With DD-r2SCANH, we obtain for a Cd(Zn) center in ZnTiSiO5 (No. 9) (1/4 substitution) a theoretical largest energy gap near the Fermi level of 5.829 eV and a theoretical electronic gap between occupied and empty levels of 5.829 eV.